Simulation summary

1. gas-phase dissociation Ni(OH)(dmap)⁺ → Ni(OH) + dmap⁺ (rearranged), dmap: 1-dimethylamino-2-propoxo: ωB97M-V//ωB97X-D3(BJ) (remark: not checked against measurements) dissociation energy at 0 K 0.62 eV